When the band of the C-H stretch of CH bonded to two C and O (3 modes per cell) at the reacting site after the step O-H* + Hf(OiPr)4 → O-Hf(OiPr)3* + iPrOH on hydroxylated α-cristobalite SiO2(101) (single silanols, 4.9 OH/nm²) (1.6 nm² cell) is calculated with rev-vdW-DF2 (remark: the product may have lower forms), the bond length averaged over the stretching bonds is 1.109 Å.